At the r²SCAN, from the Fermi surface level, Ga<sub>3</sub>Cu<sub>4</sub>Ta<sub>6</sub> (P2<sub>1</sub>2<sub>1</sub>2<sub>1</sub>) shows an average plasma frequency of 1.30 eV.

According to HSE06, of the electrons alone, at long wavelengths, PbBaF<sub>4</sub> (P4/mmm) has a birefringence magnitude of 0.018 and an optical index n of 1.606.

At the r²SCAN+rVV10 level, TaLi<sub>3</sub>S<sub>4</sub> (I-42m) shows a heat of formation of -1.34 eV/atom.

At the r²SCAN, of the electrons alone, at long wavelengths level, Ba<sub>3</sub>K<sub>3</sub>AsP<sub>2</sub> (P-62m) shows a birefringence magnitude of 0.034 and an optical index n of 2.664.

At the PBEsol level, Ni<sub>3</sub>CoLuP<sub>2</sub> (Pmn2<sub>1</sub>) shows a theoretical density of 9.24 g cm⁻³ and a Fermi-level density of states of 0.67 per eV per atom.

At the HSE06 level, Sr(ClO2)2 (Ccce) shows a calculated direct band gap of 4.10 eV.

At the r²SCAN+rVV10 level, SrB<sub>2</sub>F<sub>8</sub> (I4/m) shows a min ω<sub>opt</sub>(Γ) of 61 cm-1 and a maximum phonon frequency ω<sub>max</sub> at Γ (with NAC) of 1166 cm-1.

At the r2SCAN level, Ba2Rh3Bi (R-3m) shows a volume of 22.8 Å^3/atom.